Computed values

Within PBEsol, GeSnO4 in F-43m is found to have a mass density of 2.844 g/cm3, an a-axis length of 8.417 Å and an average of the 4 shortest interatomic distances from the Sn site of 1.904 Å.

orthorhombic Nb2Ti2CN3 in Cmmm, #65 ([001] axis strained uniaxially by -2.25%) was studied in revPBE, where its DOS within ~0.2 eV of EF equals 0.395 states/eV per atom.